Calculated properties

an isolated pair of neutral Ca and Sc atoms, lowest electronic state found, head-on collision, by centre-of-mass energy
functional: scalar-relativistic MP2
remark: not checked against measurements
closest-approach distance at 1 eV: 2.583 angstrom
closest-approach distance at 10 eV: 1.603 angstrom
closest-approach distance at 30 eV: 1.285 angstrom
closest-approach distance at 100 eV: 0.960 angstrom
closest-approach distance at 300 eV: 0.719 angstrom
closest-approach distance at 1000 eV: 0.481 angstrom

free pair of neutral titanium and gold atoms, lowest-lying state found, central collision (b = 0), energy in the centre-of-mass frame
functional: scalar-relativistic CCSD(T)
remark: not checked against measurements
closest-approach distance at 1 eV: 1.900 angstrom
closest-approach distance at 3 eV: 1.797 angstrom
closest-approach distance at 10 eV: 1.597 angstrom
closest-approach distance at 30 eV: 1.365 angstrom
closest-approach distance at 100 eV: 1.098 angstrom

free pair of neutral beryllium and boron atoms, lowest-lying state found, central collision (b = 0), energy in the centre-of-mass frame
functional: scalar-relativistic CCSD(T)
remark: not checked against measurements
closest-approach distance at 1 eV: 1.395 angstrom
closest-approach distance at 3 eV: 1.257 angstrom
closest-approach distance at 10 eV: 1.026 angstrom
closest-approach distance at 30 eV: 0.724 angstrom
closest-approach distance at 100 eV: 0.4484 angstrom
closest-approach distance at 300 eV: 0.2822 angstrom

free pair of neutral strontium and tantalum atoms, lowest-lying state found, central collision (b = 0), energy in the centre-of-mass frame
functional: scalar-relativistic r²SCAN
remark: not checked against measurements; lacks spin-orbit coupling, which matters here
closest-approach distance at 1 eV: 2.147 angstrom
closest-approach distance at 3 eV: 1.975 angstrom
closest-approach distance at 10 eV: 1.727 angstrom
closest-approach distance at 30 eV: 1.473 angstrom
closest-approach distance at 100 eV: 1.185 angstrom

free pair of neutral arsenic and tellurium atoms, lowest-lying state found, central collision (b = 0), energy in the centre-of-mass frame
functional: scalar-relativistic PBE0
remark: not checked against measurements
closest-approach distance at 1000 eV: 0.665 angstrom
closest-approach distance at 3000 eV: 0.470 angstrom

free pair of neutral palladium and lanthanum atoms, lowest-lying state found, central collision (b = 0), energy in the centre-of-mass frame
functional: scalar-relativistic CCSD(T)
remark: not checked against measurements
closest-approach distance at 1 eV: 1.836 angstrom
closest-approach distance at 3 eV: 1.770 angstrom
closest-approach distance at 10 eV: 1.632 angstrom
closest-approach distance at 30 eV: 1.443 angstrom
closest-approach distance at 100 eV: 1.200 angstrom
closest-approach distance at 300 eV: 0.975 angstrom

free pair of neutral oxygen and phosphorus atoms, lowest-lying state found, central collision (b = 0), energy in the centre-of-mass frame
functional: scalar-relativistic r²SCAN
remark: not checked against measurements
closest-approach distance at 1000 eV: 0.3243 angstrom
closest-approach distance at 3000 eV: 0.1939 angstrom

free pair of neutral germanium and strontium atoms, lowest-lying state found, central collision (b = 0), energy in the centre-of-mass frame
functional: scalar-relativistic Hartree-Fock
remark: not checked against measurements
closest-approach distance at 1000 eV: 0.614 angstrom
closest-approach distance at 3000 eV: 0.4301 angstrom

free pair of neutral beryllium and magnesium atoms, lowest-lying state found, central collision (b = 0), energy in the centre-of-mass frame
functional: scalar-relativistic PBE0
remark: not checked against measurements
closest-approach distance at 1000 eV: 0.2193 angstrom
closest-approach distance at 3000 eV: 0.117 angstrom

free pair of neutral helium and sodium atoms, lowest-lying state found, central collision (b = 0), energy in the centre-of-mass frame
functional: scalar-relativistic ωB97M-V
remark: not checked against measurements
closest-approach distance at 1000 eV: 0.1461 angstrom
closest-approach distance at 3000 eV: 0.0699 angstrom

an isolated pair of neutral Cr and Pb atoms, lowest electronic state found, head-on collision, by centre-of-mass energy
functional: scalar-relativistic PBE0
remark: not checked against measurements; lacks spin-orbit coupling, which matters here
closest-approach distance at 1 eV: 2.113 angstrom
closest-approach distance at 3 eV: 1.949 angstrom
closest-approach distance at 10 eV: 1.711 angstrom
closest-approach distance at 30 eV: 1.460 angstrom
closest-approach distance at 100 eV: 1.162 angstrom

free pair of neutral oxygen and vanadium atoms, lowest-lying state found, central collision (b = 0), energy in the centre-of-mass frame
functional: scalar-relativistic Hartree-Fock
remark: not checked against measurements
closest-approach distance at 1000 eV: 0.3661 angstrom
closest-approach distance at 3000 eV: 0.226 angstrom

free pair of neutral magnesium and bromine atoms, lowest-lying state found, central collision (b = 0), energy in the centre-of-mass frame
functional: scalar-relativistic ωB97M-V
remark: not checked against measurements
closest-approach distance at 3000 eV: 0.3121 angstrom

an isolated pair of neutral Zn and Xe atoms, lowest electronic state found, head-on collision, by centre-of-mass energy
functional: scalar-relativistic CCSD(T)
remark: not checked against measurements
closest-approach distance at 1000 eV: 0.650 angstrom
closest-approach distance at 3000 eV: 0.4619 angstrom

an isolated pair of neutral Tc and Te atoms, lowest electronic state found, head-on collision, by centre-of-mass energy
functional: scalar-relativistic LDA
remark: not checked against measurements
closest-approach distance at 1 eV: 1.879 angstrom
closest-approach distance at 3 eV: 1.818 angstrom
closest-approach distance at 10 eV: 1.680 angstrom
closest-approach distance at 30 eV: 1.488 angstrom
closest-approach distance at 100 eV: 1.219 angstrom
closest-approach distance at 300 eV: 0.960 angstrom

free pair of neutral magnesium and iron atoms, lowest-lying state found, central collision (b = 0), energy in the centre-of-mass frame
functional: scalar-relativistic LDA
remark: not checked against measurements
closest-approach distance at 1000 eV: 0.4256 angstrom
closest-approach distance at 3000 eV: 0.2803 angstrom

free pair of neutral helium and gallium atoms, lowest-lying state found, central collision (b = 0), energy in the centre-of-mass frame
functional: scalar-relativistic Hartree-Fock
remark: not checked against measurements
closest-approach distance at 1000 eV: 0.2271 angstrom
closest-approach distance at 3000 eV: 0.128 angstrom

free pair of neutral sodium and barium atoms, lowest-lying state found, central collision (b = 0), energy in the centre-of-mass frame
functional: scalar-relativistic LDA
remark: not checked against measurements
closest-approach distance at 1000 eV: 0.524 angstrom
closest-approach distance at 3000 eV: 0.3511 angstrom

free pair of neutral beryllium and iron atoms, lowest-lying state found, central collision (b = 0), energy in the centre-of-mass frame
functional: scalar-relativistic ωB97M-V
remark: not checked against measurements
closest-approach distance at 1 eV: 1.668 angstrom
closest-approach distance at 3 eV: 1.387 angstrom
closest-approach distance at 10 eV: 1.119 angstrom
closest-approach distance at 30 eV: 0.879 angstrom
closest-approach distance at 100 eV: 0.656 angstrom
closest-approach distance at 300 eV: 0.4618 angstrom

free pair of neutral potassium and lanthanum atoms, lowest-lying state found, central collision (b = 0), energy in the centre-of-mass frame
functional: scalar-relativistic LDA
remark: not checked against measurements
closest-approach distance at 1 eV: 2.309 angstrom
closest-approach distance at 3 eV: 2.094 angstrom
closest-approach distance at 10 eV: 1.794 angstrom
closest-approach distance at 30 eV: 1.479 angstrom
closest-approach distance at 100 eV: 1.144 angstrom
closest-approach distance at 300 eV: 0.861 angstrom

free pair of neutral zirconium and osmium atoms, lowest-lying state found, central collision (b = 0), energy in the centre-of-mass frame
functional: scalar-relativistic CCSD(T)
remark: not checked against measurements; lacks spin-orbit coupling, which matters here
closest-approach distance at 1 eV: 1.642 angstrom
closest-approach distance at 3 eV: 1.604 angstrom
closest-approach distance at 100 eV: 1.155 angstrom

free pair of neutral cobalt and cadmium atoms, lowest-lying state found, central collision (b = 0), energy in the centre-of-mass frame
functional: scalar-relativistic Hartree-Fock
remark: not checked against measurements
closest-approach distance at 3000 eV: 0.438 angstrom

free pair of neutral lithium and silicon atoms, lowest-lying state found, central collision (b = 0), energy in the centre-of-mass frame
functional: scalar-relativistic Hartree-Fock
remark: not checked against measurements
closest-approach distance at 1000 eV: 0.2052 angstrom
closest-approach distance at 3000 eV: 0.1073 angstrom

free pair of neutral silicon and argon atoms, lowest-lying state found, central collision (b = 0), energy in the centre-of-mass frame
functional: scalar-relativistic LDA
remark: not checked against measurements
closest-approach distance at 1000 eV: 0.4261 angstrom
closest-approach distance at 3000 eV: 0.2615 angstrom

free pair of neutral niobium and antimony atoms, lowest-lying state found, central collision (b = 0), energy in the centre-of-mass frame
functional: scalar-relativistic MP2
remark: not checked against measurements
closest-approach distance at 1 eV: 1.992 angstrom
closest-approach distance at 3 eV: 1.914 angstrom
closest-approach distance at 10 eV: 1.747 angstrom
closest-approach distance at 30 eV: 1.517 angstrom
closest-approach distance at 100 eV: 1.221 angstrom
closest-approach distance at 300 eV: 0.951 angstrom

free pair of neutral neon and indium atoms, lowest-lying state found, central collision (b = 0), energy in the centre-of-mass frame
functional: scalar-relativistic MP2
remark: not checked against measurements
closest-approach distance at 1 eV: 2.102 angstrom
closest-approach distance at 3 eV: 1.792 angstrom
closest-approach distance at 10 eV: 1.487 angstrom
closest-approach distance at 30 eV: 1.237 angstrom
closest-approach distance at 100 eV: 0.972 angstrom
closest-approach distance at 300 eV: 0.720 angstrom

an isolated pair of neutral I and Os atoms, lowest electronic state found, head-on collision, by centre-of-mass energy
functional: scalar-relativistic LDA
remark: not checked against measurements
closest-approach distance at 300 eV: 1.011 angstrom
closest-approach distance at 1000 eV: 0.758 angstrom
closest-approach distance at 3000 eV: 0.559 angstrom

an isolated pair of neutral Ta and Ir atoms, lowest electronic state found, head-on collision, by centre-of-mass energy
functional: scalar-relativistic ωB97M-V
remark: not checked against measurements; lacks spin-orbit coupling, which matters here
closest-approach distance at 1 eV: 1.722 angstrom
closest-approach distance at 3 eV: 1.677 angstrom
closest-approach distance at 10 eV: 1.572 angstrom
closest-approach distance at 30 eV: 1.416 angstrom
closest-approach distance at 100 eV: 1.198 angstrom

free pair of neutral hafnium and gold atoms, lowest-lying state found, central collision (b = 0), energy in the centre-of-mass frame
functional: scalar-relativistic LDA
remark: not checked against measurements
closest-approach distance at 300 eV: 0.996 angstrom
closest-approach distance at 1000 eV: 0.766 angstrom
closest-approach distance at 3000 eV: 0.582 angstrom

free pair of neutral chromium and molybdenum atoms, lowest-lying state found, central collision (b = 0), energy in the centre-of-mass frame
functional: scalar-relativistic ωB97M-V
remark: not checked against measurements
closest-approach distance at 1000 eV: 0.589 angstrom
closest-approach distance at 3000 eV: 0.4076 angstrom

free pair of neutral neon and phosphorus atoms, lowest-lying state found, central collision (b = 0), energy in the centre-of-mass frame
functional: scalar-relativistic ωB97M-V
remark: not checked against measurements
closest-approach distance at 1 eV: 2.144 angstrom
closest-approach distance at 3 eV: 1.713 angstrom
closest-approach distance at 10 eV: 1.278 angstrom
closest-approach distance at 30 eV: 1.013 angstrom
closest-approach distance at 100 eV: 0.774 angstrom
closest-approach distance at 300 eV: 0.571 angstrom

free pair of neutral chromium and lutetium atoms, lowest-lying state found, central collision (b = 0), energy in the centre-of-mass frame
functional: scalar-relativistic CCSD(T)
remark: not checked against measurements
closest-approach distance at 30 eV: 1.283 angstrom
closest-approach distance at 100 eV: 1.037 angstrom
closest-approach distance at 300 eV: 0.830 angstrom
closest-approach distance at 1000 eV: 0.620 angstrom
closest-approach distance at 3000 eV: 0.4474 angstrom